{"compound": "BaCu3Te3", "space_group": "P6_3/m", "method": "r2SCAN+rVV10", "modulus of the copper nuclear quadrupole coupling e²Qq/h [MHz]": 3.19, "maximum copper nuclear quadrupole resonance (NQR) frequency [MHz]": 1.79, "EFG Vzz (Te) [×10²¹ V/m²]": 13.6, "ηQ(Te)": 0.71}
{"compound": "PrRu2Ge2", "space_group": "I4/mmm", "method": "r2SCAN meta-GGA", "modulus of the germanium nuclear quadrupole coupling e²Qq/h [MHz]": 39.3, "maximum germanium nuclear quadrupole resonance (NQR) frequency [MHz]": 6.55}
{"compound": "Rb2TiF8", "space_group": "C2/m", "method": "r2SCAN meta-GGA", "modulus of the titanium nuclear quadrupole coupling e²Qq/h [MHz]": 10.1, "maximum titanium nuclear quadrupole resonance (NQR) frequency [MHz]": 2.15}
{"compound": "RbSrSbCl6", "space_group": "P312", "method": "r2SCAN+rVV10", "modulus of the strontium nuclear quadrupole coupling e²Qq/h [MHz]": 18.0, "maximum strontium nuclear quadrupole resonance (NQR) frequency [MHz]": 2.99, "EFG Vzz (Sb) [×10²¹ V/m²]": 0.24, "ηQ(Sb)": 0.00, "modulus of the antimony nuclear quadrupole coupling e²Qq/h [MHz]": 3.16, "maximum antimony nuclear quadrupole resonance (NQR) frequency [MHz]": 0.948}
{"compound": "KCuUSe3", "space_group": "Cmcm", "method": "r2SCAN+rVV10", "modulus of the copper nuclear quadrupole coupling e²Qq/h [MHz]": 2.19, "maximum copper nuclear quadrupole resonance (NQR) frequency [MHz]": 1.26}
{"compound": "CsAsSe2", "space_group": "Pbca", "method": "r2SCAN+rVV10", "modulus of the arsenic nuclear quadrupole coupling e²Qq/h [MHz]": 150, "maximum arsenic nuclear quadrupole resonance (NQR) frequency [MHz]": 76.0}
{"compound": "Cu2NiO2", "space_group": "C2/c", "method": "r2SCAN meta-GGA", "modulus of the oxygen nuclear quadrupole coupling e²Qq/h [MHz]": 1.08, "maximum oxygen nuclear quadrupole resonance (NQR) frequency [MHz]": 0.312}
{"compound": "Bi6VO12", "space_group": "R-3", "method": "r2SCAN meta-GGA", "modulus of the vanadium nuclear quadrupole coupling e²Qq/h [MHz]": 0.433, "maximum vanadium nuclear quadrupole resonance (NQR) frequency [MHz]": 0.093}
{"compound": "Zn2Ga5Al2", "space_group": "P-1", "method": "r2SCAN meta-GGA", "modulus of the aluminum nuclear quadrupole coupling e²Qq/h [MHz]": 2.29, "maximum aluminum nuclear quadrupole resonance (NQR) frequency [MHz]": 0.625}
{"compound": "Li3LaTe3", "space_group": "R-3", "method": "r2SCAN+rVV10", "modulus of the lanthanum nuclear quadrupole coupling e²Qq/h [MHz]": 4.82, "maximum lanthanum nuclear quadrupole resonance (NQR) frequency [MHz]": 1.03, "EFG Vzz (Te) [×10²¹ V/m²]": 3.67, "ηQ(Te)": 0.36}
{"compound": "Rb3BiU3Se8", "space_group": "R-3m", "method": "r2SCAN+rVV10", "modulus of the bismuth nuclear quadrupole coupling e²Qq/h [MHz]": 146, "maximum bismuth nuclear quadrupole resonance (NQR) frequency [MHz]": 24.3}
{"compound": "ZrZnSi", "space_group": "P-6m2", "method": "r2SCAN meta-GGA", "modulus of the zinc nuclear quadrupole coupling e²Qq/h [MHz]": 0.322, "maximum zinc nuclear quadrupole resonance (NQR) frequency [MHz]": 0.097, "EFG Vzz (Si) [×10²¹ V/m²]": -0.21, "ηQ(Si)": 0.00}